Calculated properties

| crystal | symmetry | theory | ΔH$_{mix}$ relative to NbP (I41md) and TaP (I41md) [meV per atom] |
|---|---|---|---|
| TaNbP2 | Pc | DFT-LDA | 0.235 |